We ran DFT-r2SCAN on Co8Ir15Zn9 (space group P-6m2) and found that its density is 15.39 g/cm³, its energy above competing phases is 32 meV/atom, its cohesive energy is 5.04 eV/atom and its states at Fermi level is 0.47 per eV per atom.